{"compound": "gas-phase electron-impact dissociative ionization FeCl(CO)2 + e⁻ → CO⁺ + FeCl(CO) + 2e⁻", "method": "PBE0-D3(BJ)//ωB97X-D3(BJ)", "remark": "not checked against measurements; a ground state's spin is unsure", "thermochemical reaction threshold ΔE(0 K) [eV]": 14.82}
{"compound": "electron-induced dipolar dissociation of gaseous AsO(OH) into O⁻ and As(OH)⁺", "method": "r2SCAN-D4//ωB97X-D3(BJ)", "remark": "not checked against measurements", "thermochemical reaction threshold ΔE(0 K) [eV]": 12.65}
{"compound": "dissociative attachment of an electron to an isolated La(NH2) molecule yielding NH2⁻ and atomic La", "method": "PBE0-D3(BJ)//ωB97X-D3(BJ)", "remark": "not checked against measurements; an atom's spin-orbit lowering may be too small", "thermochemical reaction threshold ΔE(0 K) [eV]": 3.39}
{"compound": "the gas-phase dissociative electron attachment e⁻ + VO(OiPr)2 → VO(OiPr) + OiPr⁻", "method": "B2GP-PLYP-D3(BJ)//ωB97X-D3(BJ)", "remark": "not checked against measurements", "thermochemical reaction threshold ΔE(0 K) [eV]": 2.91}
{"compound": "dissociative ionization of gas-phase CdBr2 by electron impact to give CdBr⁺ + Br + 2e⁻", "method": "ωB97M-V//ωB97X-D3(BJ)", "remark": "not checked against measurements", "thermochemical reaction threshold ΔE(0 K) [eV]": 11.77}
{"compound": "dissociative electron attachment to gas-phase NbH3 yielding H⁻ and NbH2", "method": "r2SCAN-D4//ωB97X-D3(BJ)", "remark": "not checked against measurements; a structure keeps a stray imaginary mode", "thermochemical reaction threshold ΔE(0 K) [eV]": 1.99}
{"compound": "the gas-phase dissociative electron attachment e⁻ + MoHF5 → MoHF4⁻ + F", "method": "r2SCAN-D4//ωB97X-D3(BJ)", "remark": "not checked against measurements", "thermochemical reaction threshold ΔE(0 K) [eV]": 0.93}
{"compound": "the gas-phase dissociative ionization e⁻ + imidazole → C3H3N2 (SMILES C1=CN=C[N]1) + H⁺ + 2 e⁻", "method": "B2GP-PLYP-D3(BJ)//ωB97X-D3(BJ)", "remark": "this method's mean absolute error is over its lab check's limit", "thermochemical reaction threshold ΔE(0 K) [eV]": 17.66}
{"compound": "dissociative electron ionisation of an isolated GeH2(SiH3) molecule giving neutral GeH(SiH3), H⁺ and 2 outgoing electrons", "method": "r2SCAN-D4//ωB97X-D3(BJ)", "remark": "not checked against measurements", "thermochemical reaction threshold ΔE(0 K) [eV]": 16.32}
{"compound": "gas-phase electron-impact dissociative ionization BF(OH)2 + e⁻ → OH⁺ + BF(OH) + 2e⁻", "method": "PBE0-D3(BJ)//ωB97X-D3(BJ)", "remark": "not checked against measurements", "thermochemical reaction threshold ΔE(0 K) [eV]": 19.12}
{"compound": "gas-phase dissociative ionization e⁻ + AlH3(PMe3) → AlH3 + PMe3⁺ + 2 e⁻", "method": "ωB97M-V//ωB97X-D3(BJ)", "remark": "not checked against measurements", "thermochemical reaction threshold ΔE(0 K) [eV]": 8.86}
{"compound": "the gas-phase ion-pair formation e⁻ + TiHF3 → TiF3⁺ + H⁻ + e⁻", "method": "CCSD(T)//ωB97X-D3(BJ)", "remark": "not checked against measurements", "thermochemical reaction threshold ΔE(0 K) [eV]": 11.09}